Computed values

Ge2SnSiO8 in Pmmm was studied in MACE-MPA-0+D3(BJ) (machine-learned potential), where its lowest optical phonon at the zone centre (negative if imaginary) equals 112.1 cm⁻¹.
MgZn3S2Te2 in #160 was studied in PET-MAD-S 1.6 (machine-learned potential), where its lowest optical phonon at the zone centre (negative if imaginary) equals 31.14 cm⁻¹.
Within SG4, ordered Sn0.0625Ge0.125Si0.8125 in #111 is found to have a lowest optical phonon at the zone centre (negative if imaginary) of 72.31 cm⁻¹.
Within PBEsol, GaAlPAs in #25 (-3% biaxial strain parallel to (001)) is found to have a lowest optical phonon at the zone centre (negative if imaginary) of 86.19 cm⁻¹, a mean electronic relative permittivity of 10.28 and a long-wavelength refractive index (mean over directions) of 3.206.